amorphous SiO<sub>2</sub> with a surface OH concentration of 4.1 × 10¹⁴ cm⁻², etch step (*O)2SiF2 + FNO(g) → (*O)SiF3 + *ONO (FNO breaking the Si-O back bond; once the site has reacted with 1 HF), at the Si that starts bonded to F at 1.57, F at 1.58, O at 1.60 and O at 1.61 Å, whose 1.61 Å bond breaks, 1.45 nm² cell by HSE06-D3(BJ)//r²SCAN+rVV10 with a ωB97M-V cluster correction (remark: not checked against measurements; one patch of a glass that a learned potential made; one site of one small amorphous model; the surface is metastable, as it has a lower form) → initial-state adsorption energy E<sub>ad</sub> (negative for binding) -0.43 eV, E(product) − E(separated reactants) -0.36 eV
Si(001)-(2×1):Cl, reaction SiH4(g) + Cl* → H* + SiH3Cl(g) (exchange with a surface group; the two bonds swap partners) at a surface Si atom, 2.36 nm² cell by ωB97M-V//r²SCAN+rVV10 (remark: not checked against measurements) → pre-reaction adsorption energy, negative when bound -0.16 eV, reaction energy ΔE, separated reactants → separated products -0.02 eV, reaction energy to the adsorbed product state, referenced to the separated reactants, before desorption -0.09 eV